Computed values

hydroxylated α-cristobalite SiO2(101) with 4.9 single silanols per nm², reaction O-Hf(NEt2)3* → O-Hf(NEt2)(NEtCHMe)* + HNEt2 (hydrogen transfer between ligands; following O-H* + Hf(NEt2)4 → O-Hf(NEt2)3* + HNEt2; the grafted Hf is bonded to one O and one OH of the surface), 1.63 nm² cell by r²SCAN+rVV10 (remark: not checked against measurements) -> reaction energy to infinitely separated products (best site among those sampled) 2.40 eV